AlMg5La6 (Cmmm, no. 65)
functional: r2SCAN
nearest-neighbour bond length d(La–Al): 3.32 Å
nearest-neighbour bond length d(La–Mg): 3.38 Å

NpPd2Rb2Te4 (C2/m, no. 12)
functional: r2SCAN+rVV10
nearest-neighbour bond length d(Pd–Te): 2.67 Å
nearest-neighbour bond length d(Np–Te): 3.06 Å
nearest-neighbour bond length d(Rb–Te): 3.60 Å